Within RPBE//r²SCAN+rVV10, the reaction HCOOH → CHO2* + H* (by C-H scission) on bare Ru(0001) (1.01 nm² cell) (remark: not checked against measurements) is found to have a ΔEr for forming the adsorbed products from the non-interacting reactants, with the surface annealed of -0.60 eV.

The reaction O-H* + Ru(tmm)(CO)3 → O-Ru(CO)3(tmm·H)* (Ru(tmm)(CO)3 = tricarbonyl(trimethylenemethane)ruthenium) at a full inhibitor layer of butyltrihydroxysilane (bound by Si(nBu)(OH)3 → SiC4H11O3* + H*; 2.8 per nm²), less one molecule per cell, on methylated a-SiO2 representing SiOCH, with surface densities of 2.8 nm⁻² for Si-CH3 and 1.4 nm⁻² for OH (1.45 nm² slab cell, gas phase at 10 Pa) was studied in transition-state theory on HSE06-D3(BJ)//r²SCAN+rVV10 (remark: not checked against measurements; a higher saddle may lie on the way; a surface atom is drawn up, over an unknown barrier; an unconfirmed saddle; one patch of a glass that a learned potential made; the product can fall back, so it assumes a further step that takes 1 s; the slab may have a lower form; with estimated vibrations), where its log₁₀ of the net reaction rate per surface site (s⁻¹) at 150 °C, side reactions ignored equals -14.5, its log₁₀ of the net reaction rate per surface site (s⁻¹) at 250 °C, side reactions ignored equals -13.3 and its log₁₀ of the net reaction rate per surface site (s⁻¹) at 350 °C, side reactions ignored equals -13.4.

Within r²SCAN on HSE06 geometries, Zn on Ga's site next to interstitial H in InGaZnO4 (P2/m) (Ga and Zn ordered in rows, charge +1, spin 1/2, about C1 symmetry, nucleus: Ga with 5 O at 1.85 to 2.14 Å, 1.94 Å from the atom with the most spin) (remark: the isotropic part lacks core polarization; in a test radical the isotropic part was over 25% off the all-electron value) is found to have a Fermi contact term for ⁶⁹Ga of -53.4 MHz and a ⁶⁹Ga anisotropic hyperfine parameter b (A∥ = a + 2b) of 0.58 MHz.

Within r²SCAN+rVV10, tetragonal (P42/nmc) ZrO2 with Ca on 6.25% of the cation sites and compensating vacancies on 3.12% of the O sites (clamped to the polar phase's (111) plane at +2% biaxial strain, in its own lowest orientation, one quasi-random Zr30Ca2O62 cell) (remark: the tetragonal cell is distorted, and is tetragonal only on average) is found to have an effective CN of Ca of 7.0, a mean bond distance of Ca to its bonded neighbours of 2.388 Å, an effective CN of Zr of 6.5, a mean bond distance of Zr to its bonded neighbours of 2.150 Å, an effective CN of O of 3.4 and a mean bond distance of O to its bonded neighbours of 2.161 Å.

A Br substitutional on Se in As2Se3 (C2/m) (4i site, CN = 3 (As), mean d = 2.62 Å) was studied in DD-RSH-CAM, where its nearest-neighbor Br-As distance (charge state +1) equals 2.69 Å, its magnitude of the Br displacement from its lattice site for defect charge +1 equals 0.06 Å, its nearest-neighbor Br-As distance (charge state -1) equals 2.55 Å and its magnitude of the Br displacement from its lattice site for defect charge -1 equals 0.44 Å.

Within r²SCAN, polar orthorhombic ZrO2 with Si substituting for 6.25% of the cations ((111) film, 0% biaxial strain, Zr30Si2O64 SQS cell, homogeneous polarization switching with polar and spacer layers interchanged) (remark: the same calculation in r2SCAN+rVV10 missed its lab check; real films switch at far lower fields) is found to have an Ec,int from the path's maximum slope, forward direction of 16.5 MV/cm and a backward-switching intrinsic Ec, from the steepest gradient of the energy–polarization path of 15.5 MV/cm.

the reaction Ru(Me-amd)2* → Ru(Me-amd)* + Me-amd* on Ru/Si-terminated CsCl-type RuSi(110) (Me-amd: N,N'-dimethylacetamidinate) was studied in RPBE//rev-vdW-DF2 (remark: the barrier may be far too high, as the path may not begin at the reactant's lowest pose), where its reaction barrier measured from the adsorbed reactant equals 0.64 eV.

Within ωB97X-D3(BJ), gaseous WO2(OMe)⁺ (singlet, cation of: methoxodioxotungsten) is found to have a shortest distance from the central tungsten atom to a ligand oxygen atom of 1.677 Å, a longest center-to-ligand W–O distance of 1.792 Å, a minimum O-W-O angle of 105 ° and a largest angle subtended at W by two O atoms of 107 °.

the gas-phase ion-pair formation e⁻ + RuMe → Ru⁺ + CH3⁻ + e⁻ was studied in CCSD(T)//ωB97X-D3(BJ) (remark: not checked against measurements; an atom's spin-orbit lowering may be too small), where its 0 K thermochemical threshold energy equals 9.39 eV.

The reaction Hf(CH3)* + F* + CH4(g) → Hf(CH3)2* + HF(g) at the added Hf atom (originally bonded to 6 F) on (100) surface of HfF4 with one extra HfF4 unit (lateral cell area of 1.52 nm²) was studied in RPBE//r²SCAN+rVV10 (remark: not checked against measurements), where its reaction energy ΔE for taking up the ligand equals 3.01 eV.

Within transition-state theory on rev-vdW-DF2//r²SCAN+rVV10, the reaction Cl* + H* → HCl(g) (recombinative desorption) at neighbouring atoms of two dimers in one row (Ge-Cl and Ge-H) on otherwise clean Si(001)-2×1, with its top three layers of Ge (2.36 nm² slab cell) (remark: r2SCAN+rVV10 missed its lab check on barriers; a state with two lone dangling bonds may have a lower, spin-polarized form; the products lie above the transition state) is found to have a log10[k(400 °C)/s⁻¹] of 5.3, a log10[k(600 °C)/s⁻¹] of 7.0, a log10[k(800 °C)/s⁻¹] of 8.1 and a log10[k(1000 °C)/s⁻¹] of 8.9.

gaseous Rh(O)H2 (name: dihydridooxorhodium) was studied in ωB97M-V//ωB97X-D3(BJ), where its lowest-energy spin multiplicity equals 2.

Within HSE06, a Pd substitutional on Hf in monoclinic HfO2 (overall spin moment 1 μB when the defect charge is -3, 0 μB when it is -4) (remark: it has rearranged away from the named sites; a lower electronic state was found; one vibration describes it poorly; such values missed their lab check) is found to have a Huang–Rhys factor S for relaxation in charge state -3 from the geometry of charge state -4 of 82, an effective phonon energy ħΩ in charge state -3, along the -3/-4 configuration coordinate of 21 meV, a Huang–Rhys factor S for relaxation in charge state -4 from the geometry of charge state -3 of 77 and an effective phonon energy ħΩ in charge state -4, along the -3/-4 configuration coordinate of 22 meV.

Within ωB97X-D3(BJ), gaseous V(O)H⁺ (doublet, cation of: hydridooxovanadium) is found to have a harmonic vibrational wavenumber (mode 1 of 3, in increasing order) of 648 cm-1, a harmonic vibrational wavenumber (mode 2 of 3, in increasing order) of 1234 cm-1 and a harmonic vibrational wavenumber (mode 3 of 3, in increasing order) of 1977 cm-1.

Within r²SCAN, an In atom (bonded to 5 O at 2.07 to 2.18 Å) in amorphous indium gallium oxide with an atomic In:Ga ratio of 3:1 (undefected host, quenched structure no. 3) (remark: such values missed their lab check, which had only other elements; a learned potential made the glass) is found to have a ¹¹⁵In nuclear quadrupole coupling constant (C_Q) of -208 MHz and a quadrupole asymmetry parameter η of 0.54.

A missing O atom next to a Si substitutional on Zr in baddeleyite (ZrO2) (ground-state structure at each charge state q) was studied in DD-r²SCAN (remark: the supercell may bias an open shell's anisotropy; not checked against measurements), where its dE_f/dε_∥ ((001) biaxial strain, tension positive, charge state -1, EF = E_VBM) equals -40 meV/% and its rate of change of formation energy with axial tensile strain, stress applied along [100] only, charge -1, electron chemical potential at the valence band maximum equals -97 meV/%.

An O atom (bonded to 2 In and 2 Zn; 3.03 Å from the defect) at an O vacancy (charge +2; the missing O was bonded to 1 In, 1 Ga and 2 Zn; nearest metals Zn at 1.8 Å, In at 2.3 Å, Zn at 2.5 Å, Zn at 3.0 Å and Ga at 3.1 Å) in amorphous indium gallium zinc oxide with an atomic ratio of In:Ga:Zn = 1:1:2 was studied in r²SCAN (remark: such values missed their lab check; a learned potential made the glass; includes a lasting rearrangement of the glass; the sign means little, as η is near 1), where its ¹⁷O C_Q equals 2.55 MHz and its quadrupole asymmetry parameter η equals 0.98.

the reaction HCOOH* + I* → HCOO* + HI* on Mo(321) was studied in harmonic transition-state theory on optB88-vdW//rev-vdW-DF2 (remark: the same calculation in rev-vdW-DF2 missed its lab check on barriers), where its common logarithm of the rate constant of the forward reaction in s⁻¹ per site, at 200 °C and unit coverages equals 1.9, its common logarithm of the rate constant of the forward reaction in s⁻¹ per site, at 300 °C and unit coverages equals 3.8, its common logarithm of the rate constant of the forward reaction in s⁻¹ per site, at 400 °C and unit coverages equals 5.2 and its 300 °C reverse rate constant per site at unit coverages, log10(k/s⁻¹) equals 10.9.

the gas-phase EI fragmentation GeCl2I2 + e⁻ → [GeCl2I]⁺ + I + 2e⁻ was studied in B2GP-PLYP-D3(BJ)//ωB97X-D3(BJ) (remark: not checked against measurements), where its 0 K thermochemical threshold energy equals 10.56 eV.

Within HSE06 on r²SCAN+rVV10 geometries, zincblende AlN containing substitutional Mg (2.08 at.%, cation basis) and O (2.08 at.%, anion basis) (0 GPa, Al47MgN47O quasirandom supercell, single configuration) (remark: not checked against measurements) is found to have a valence-band maximum relative to that of the wurtzite phase, aligned at the anions of -0.04 eV and a conduction band edge position relative to the wurtzite conduction band edge, aligned at the anions of -1.17 eV.

Within ωB97M-V//PBE0-D3(BJ), the gas-phase reaction Ru(dmpd)2 → Ru(CH3C(CH2)CHC(CH2)CH2)(dmpd) + H (dmpd: 2,4-dimethylpentadienyl) (remark: not checked against measurements) is found to have a 298 K enthalpy of reaction of 391.5 kJ/mol.

Within TASK, a Si vacancy near the SiO2/4H-SiC interface, with SiO2 on both polar faces (0.7 Å into the 4H-SiC from interface 1, the Si face, (0001), of 4H-SiC against SiO2, at a site bonded to 3 C + 1 O) (remark: one site in one model; the defect moves or rebonds away from this site; includes a wider rearrangement of the stack; its rebonding leaves an atom further out short of a bond; not converged with the cell's size; a broken-symmetry spin state; the same calculation in HSE06 missed its lab check) is found to have an effective correlation energy U_eff at charge state -1 of 0.26 eV.

Within HSE06 on r²SCAN geometries, hexagonal ZnO (P63mc) with Ti substituting for 2.78% of the Zn atoms (1.2×10²¹ cm⁻³) (periodic dopants in charge state q = 0, undoped lattice parameters from r2SCAN, w/o SOC) (remark: not checked against measurements) is found to have a Ti character of the CBM of 0.8 % and a spin splitting at the bottom of the conduction band (E_minority − E_majority) of 0.099 eV.

Within HSE06, a Ca substitutional on In in zinc-blende InP (F-43m) (charge state -1) is found to have a d(Ca–P) for the 4 closest P atoms of 2.72 Å and a spring constant along the Ca–P axis for each of the 4 nearest P atoms of 5.0 eV/Å².

The reaction Si-H* + Hf(OMe)4 → Si-Hf(OMe)3* + MeOH (ligand exchange on a hydrogen-ended surface) on Si(100)-(2×1)-H with singly H-terminated dimer atoms (1.18 nm² slab cell) was studied in RPBE//r²SCAN+rVV10 (remark: not checked against measurements), where its Ea from the adsorbed state equals 1.08 eV, its transition state energy with respect to the isolated reactants equals 1.64 eV, its reverse reaction barrier relative to the adsorbed product state equals 0.60 eV and its overall energy barrier including desorption (largest rise from any state to a later one) equals 1.64 eV.

the gas-phase EI fragmentation TeO2F2 + e⁻ → [TeOF2]⁺ + O + 2e⁻ was studied in B2GP-PLYP-D3(BJ)//ωB97X-D3(BJ) (remark: not checked against measurements), where its 0 K thermochemical threshold energy equals 12.93 eV.

the gas-phase dissociative ionization e⁻ + GeCl2(SMe2) → GeCl2 + Me2S⁺ + 2 e⁻ was studied in B2GP-PLYP-D3(BJ)//ωB97X-D3(BJ) (remark: not checked against measurements), where its 0 K thermochemical threshold energy equals 9.39 eV.

Within r²SCAN+rVV10, bis(acetylacetonato)dicarbonylruthenium adsorbed on a-MoO3 with 4.1 OH/nm² (Mo native oxide model) (lateral cell area: 1.46 nm²) (remark: one patch of a glass that a learned potential made) is found to have a d_min(O_molecule–H_surface) of 1.51 Å and a Bader net charge of the adsorbate of 0.10 e.

Within PBE0-D3(BJ)//ωB97X-D3(BJ), the reactant complex of the gas-phase ligand exchange ZnCl2 + SiH3N(CH3)2 → Zn(N(CH3)2)Cl + SiH3Cl (total electron spin 0) (remark: not checked against measurements) is found to have a ΔH(298 K) relative to separated reactants of -88.5 kJ/mol.

Within PBE0-D3(BJ)//ωB97X-D3(BJ), the dissociation of AgCl(PH3) into Ag(PH3) and Cl in the gas phase (remark: not checked against measurements) is found to have a bond strength (BDE, 0 K) of 4.26 eV.

Within RPBE//r²SCAN+rVV10, the reaction In* + F* + C2H6(g) → In(C2H5)* + HF(g) at a top In atom (originally bonded to 6 F) on InF3(01-12) (1.17 nm² cell) (remark: not checked against measurements; a state may be metastable) is found to have a reaction energy ΔE for taking up the ligand of 1.64 eV.

the vapor-phase ligand metathesis of TiF4 with Al(C2H5)3 giving Ti(C2H5)F3 and Al(C2H5)2F was studied in ωB97M-V//ωB97X-D3(BJ) (remark: not checked against measurements), where its TS enthalpy at 298 K relative to separated reactants (singlet pathway, step 2 of 2) equals -57.3 kJ/mol.